crystal  symmetry  system  method  result  lab value
HfTeF2  P4/mmm  -  DFT (PBEsol)  Hill shear modulus 41.06 GPa; modulus of elasticity (Hill average) 106.7 GPa; stiffness matrix element C11 231.0 GPa; stiffness matrix element C12 11.07 GPa; stiffness matrix element C13 12.43 GPa; stiffness matrix element C33 264.8 GPa  -
CrTiZrC  P-6m2  -  PET-OMat-S (machine-learned potential)  Hill shear modulus 56.85 GPa; modulus of elasticity (Hill average) 147.1 GPa; stiffness matrix element C11 225.3 GPa; stiffness matrix element C12 92.34 GPa; stiffness matrix element C13 59.14 GPa; stiffness matrix element C33 204.4 GPa  -
cubic perovskite TiPbO3  -  in the unit cell of BaTiO3  PET-OMat-S (machine-learned potential)  Hill shear modulus 77.55 GPa; modulus of elasticity (Hill average) 196.2 GPa; stiffness matrix element C11 222.8 GPa; stiffness matrix element C12 96.98 GPa; stiffness matrix element C44 89.21 GPa; isotropic Poisson ratio (VRH) 0.265  unstrained TiPbO3 (P4mm): Young's modulus 81 GPa (298 K); unstrained TiPbO3 (cubic paraelectric, Pm-3m): C11 234 GPa (783 K), C44 62 GPa (783 K); unstrained TiPbO3 (perovskite, P4mm): Poisson's ratio 0.2 (ceramic, approximate)
Sn2Si3CGe4  R3m  -  PET-OMAD-S (machine-learned potential)  Hill shear modulus 18.83 GPa; modulus of elasticity (Hill average) 51.85 GPa; stiffness matrix element C11 96.03 GPa; stiffness matrix element C12 55.15 GPa; stiffness matrix element C13 46.76 GPa; stiffness matrix element C33 151.8 GPa  -